Calculated properties

β-Ga2O3 (C2/m), Ag migration by the interstitial mechanism, path: the lowest for long-range travel along one line, charge +1 / PBEsol (remark: not checked against measurements) / lowest principal value of the migration dipole tensor, P_saddle − ⟨P_ground⟩ with the ground state averaged over its orientations (positive when it dilates the lattice) -1.6 eV / middle principal value of the elastic dipole difference between the transition state and the orientational average of the ground state, positive for expansion 0.0 eV / ΔP_max, largest principal elastic dipole of the transition state after subtracting the orientation-averaged ground-state dipole (positive for dilatation of the crystal) 0.6 eV
Si₃₆O₇₅H₆ model of amorphous SiO₂ with a 1:6 OH-to-Si ratio, reaction Si-OH + HF → Si-F + H2O of one molecule with one Si-OH bond, at one 1.61 Å bond picked as typical, with the attacked Si bonded to 4 O, and the leaving O to 1 H and 1 Si at an angle of 124° to the bond / rev-vdW-DF2 on r²SCAN+rVV10 geometries (remark: the same calculation in r2SCAN+rVV10 missed its lab check on reaction energies; the glass is a bond-switching model) / energy change on reaction (starting from the free gas and the empty glass, by-product lost to the gas phase, negative if energetically favoured) -0.23 eV
O₂ on hydroxylated monoclinic HfO₂(1̄11) with 2.3 terminal and 2.3 bridging OH per nm², coverage 0.76 per nm², intact / r²SCAN+rVV10 / q_ads (Bader, net) -0.01 e / vacuum level shift ΔE_vac due to adsorption -0.11 eV / size of the Hirshfeld-partitioned spin moment on the adsorbed species 1.95 μB
amorphous 2:2:1 indium-gallium-zinc oxide, In atom (bonded to 6 O; 2.64 Å from the defect) at interstitial H (charge +1; as a hydroxyl; nearest metals Zn at 2.3 Å, In at 2.5 Å, Zn at 2.6 Å, In at 2.6 Å and In at 2.8 Å) / r2SCAN (remark: such values missed their lab check, which had only other elements; a learned potential made the glass) / ¹¹⁵In quadrupolar coupling constant C_Q 148 MHz / asymmetry ηQ of the quadrupole coupling tensor 0.30
the gas-phase dissociative electron attachment e⁻ + GaHI2 → GaI2⁻ + H / ωB97M-V//ωB97X-D3(BJ) (remark: not checked against measurements) / 0 K thermochemical threshold energy -0.18 eV
amorphous 1:1:2 indium-gallium-zinc oxide, O atom (bonded to 2 Ga and 1 Zn at 1.80 to 1.96 Å), defect-free, quenched sample 5 / r²SCAN with semicore states (remark: such values missed their lab check; a learned potential made the glass) / ¹⁷O C_Q 5.87 MHz
H interstitial in 4:2:3 (In:Ga:Zn) amorphous In-Ga-Zn oxide, mean over samples / DD-PBE0 + transition-state theory with r²SCAN prefactors (remark: a learned potential made the glass; the activation energy is too high, to judge by measurements) / log10 defect diffusivity (cm²/s), 100 °C, EF at conduction band minimum, trapping at q = -1 -20.4 / log10 defect diffusivity (cm²/s), 200 °C, EF at conduction band minimum, trapping at q = -1 -16.2 / log10 defect diffusivity (cm²/s), 300 °C, EF at conduction band minimum, trapping at q = -1 -13.5 / log10 defect diffusivity (cm²/s), 400 °C, EF at conduction band minimum, trapping at q = -1 -11.5
gas-phase dissociative ionization e⁻ + Al(allyl)2 → Al(allyl)⁺ (rearranged) + allyl + 2 e⁻ / PBE0-D3(BJ)//ωB97X-D3(BJ) (remark: not checked against measurements) / 0 K thermochemical threshold energy 8.77 eV
α-cristobalite SiO₂(101) with a single-silanol density of 4.9 nm⁻², band of the O-H stretch of OH bonded to Hf (the highest in wavenumber of 3 such; one mode per cell) at the reacting site before the step Hf-O-H* + HfCl4 → Hf-O-HfCl3* + HCl (earlier: HfCl4 binds at O-H and loses Cl as HCl, then H2O replaces the grafted group's Cl with OH, releasing HCl (three times)), 1.6 nm² cell / rev-vdW-DF2 (remark: not checked against measurements) / IR intensity per cell with the field normal to the surface 99 km/mol
a-In-Zn-O (cation ratio In:Zn = 1:5), In atom (bonded to 5 O at 2.03 to 2.27 Å), defect-free, quenched sample 1 / HSE06 on r²SCAN geometries (remark: such values missed their lab check, which had only other elements; a learned potential made the glass) / ¹¹⁵In quadrupolar coupling constant C_Q -341 MHz
defect of charge +2 consisting of holes self-trapped as a peroxide in amorphous InGaZnO₄ obtained by cooling at 3 kelvin per picosecond, on atoms within a few Å of an O site at the top of the valence band, originally bonded to Zn at 1.86 Å, In at 2.03 Å, In at 2.10 Å, Fermi level at the conduction band minimum, against the perfect film / HSE06 (remark: a learned potential made the glass; not checked against measurements, and a related check on crystals missed; one site in one model) / defect formation energy, q = +2 2.81 eV
reaction Ti(N(CH3)2)4(g) + 2 SiH3N(CH3)2(g) → TiSi2(s) + 6 CH3NCH2(g) + 6 H2(g) / r²SCAN+rVV10//rev-vdW-DF2 (remark: this method missed its lab check, putting depositions too far uphill) / ΔEel for the reaction 8.52 eV / ΔrG at 200 °C, pi = 1 bar for every gas 1.73 eV / ΔrG at 300 °C, pi = 1 bar for every gas 0.56 eV / ΔrG at 400 °C, pi = 1 bar for every gas -0.63 eV